Simulation summary

Crystal; Space group; Theory; Remark; Highest phonon wavenumber at q = 0 (without LO–TO splitting) [cm⁻¹]
Mg4AuTl; #97; DFT (PBEsol); without LO-TO splitting; 250
TaNiGa; #107; hybrid DFT (HSE06); without LO-TO splitting; 227
ScAlN2; C2/m; PET-MAD-S 1.6 (machine-learned potential); without LO-TO splitting; 724
HgCd3ZnTe5; #160; DFT (PBEsol); without LO-TO splitting; 181